Simulation summary

SevenNet-0 (machine-learned potential) run on RbK3Ag2Sb2 in Pm, neutral Sb-on-Ag antisite, 32-atom cell, from the pure elements finished: formation energy = 0.08 eV
GGA-PBEsol run on AlBAs2 in #160, neutral As antisite on the Al site (site 2 of 2), 72-atom cell, μi = μi(pure element) finished: formation energy = 1.81 eV
r²SCAN run on ZrY6O12 in #148, neutral O self-interstitial, 38-atom cell, μi = μi(pure element) finished: formation energy = 0.48 eV
GGA-PBEsol run on BiZn2ScO6 in #146, neutral vacancy on the O sublattice (site 2 of 2), 40-atom cell, μi = μi(pure element) finished: formation energy = 2.26 eV
PET-OMAD-S (machine-learned potential) run on Y4SnC2Bi in #187, neutral vacancy on the Y sublattice (site 2 of 2), 32-atom cell, μi = μi(pure element) finished: formation energy = 4.68 eV
HSE run on Pt3SrBa3 in #148, neutral vacancy on the Ba sublattice, 28-atom cell, μi = μi(pure element) (remark: doubtful: it includes the strain energy of another functional's geometry) finished: formation energy = 2.19 eV
DFT-LDA run on Al8NP7 in #115, neutral interstitial O atom, 64-atom cell, μi = μi(pure element) (remark: doubtful: it includes the strain energy of another functional's geometry) finished: formation energy = -2.71 eV
r2SCAN+D3(BJ) run on Ba2Lu2O5 in Ima2, neutral O vacancy (site 3 of 3), 36-atom cell, from the pure elements finished: formation energy = 6.27 eV
GGA-PBEsol run on Al5GaIn2N8 in #8, neutral vacancy on the N sublattice (site 6 of 8), 32-atom cell, μi = μi(pure element) finished: formation energy = 4.92 eV
GGA-PBEsol run on Sn3IrCa3 in #2, neutral vacancy on the Ca sublattice (8-fold site), 28-atom cell, μi = μi(pure element) finished: formation energy = 2.91 eV
r²SCAN run on BiLaRb2S4 in #10, neutral vacancy on the S sublattice (next to 1 Bi and 2 La), 32-atom cell, μi = μi(pure element) finished: formation energy = 3.57 eV
r2SCAN+SOC run on Ag3Pt5 in #65, neutral vacancy on the Pt sublattice (site 3 of 3), 32-atom cell, Pt-rich growth conditions (remark: doubtful: it includes the strain energy of another functional's geometry) finished: formation energy = 0.98 eV
PET-MAD-S 1.6 (machine-learned potential) run on Sn2Si4C3Ge3 in #6, neutral vacancy on the Ge sublattice (site 2 of 3), 24-atom cell, μi = μi(pure element) finished: formation energy = 0.34 eV
rev-vdW-DF2 run on Pd3Sr2AsP2 in #71, neutral As self-interstitial, 32-atom cell, μi = μi(pure element) (remark: doubtful: it includes the strain energy of another functional's geometry) finished: formation energy = 2.12 eV
GGA-PBEsol run on Na3As-type Na3P, neutral vacancy on the P sublattice, 24-atom cell, P-rich growth conditions finished: formation energy = 2.47 eV
HSE run on ordered Sn0.4Ge0.6 in #80, neutral vacancy on the Sn sublattice, 30-atom cell, Sn-rich growth conditions (remark: doubtful: it includes the strain energy of another functional's geometry) finished: formation energy = 2.69 eV